First-principles data

Compound, Symmetry, Theory, Polycrystalline transverse sound velocity [km s⁻¹], Elastic-constant Debye temperature TD [K]
Bi2Tl2Te3Se, Cm, PET-OMAD-S (machine-learned potential), 1.387, 144.6
KNa, Pm-3m, DFT (PBEsol), 1.522, 135.8
Rh3Cu, Pm-3m, DFT (PBEsol), 3.022, 427.1
GaAlSb2, P-4m2, PET-OMAD-S (machine-learned potential), 2.385, 257.3
Sn3GeO8, Immm, DFT (PBEsol), 3.663, 539.6
Ga2ScCu3O6, C2/m, PET-OMAD-S (machine-learned potential), 3.078, 456.6
Na4ICl3, Pm-3m, DFT (PBEsol), 2.159, 243.4
Cd3ZnTe4, P-43m, DFT (PBEsol), 1.668, 174.5